Ba5Se2S2Te [Immm, #71] by PBEsol → alloy formation enthalpy from the Immm parent compounds Ba5Se4Te and Ba5S4Te 8.635 meV atom⁻¹, hole effective mass (harmonic mean over directions) 0.506 m_0
Au4SiSb11Se12 [Cm, #8] by PBEsol → unit-cell parameter a 22.54 Å, lattice constant b 7.831 Å, unit-cell edge length c 8.019 Å